Simulation summary

tetragonal SrBiSe₂F in P4/nmm, two-dimensional structure, 1L by r²SCAN+D3(BJ) -> heat of formation -1.92 eV per atom